Calculated properties

Crystal; Space group; Method; Formation energy [eV atom⁻¹]
Sc₃TeSe₂; No. 71; DFT-r2SCAN; -1.60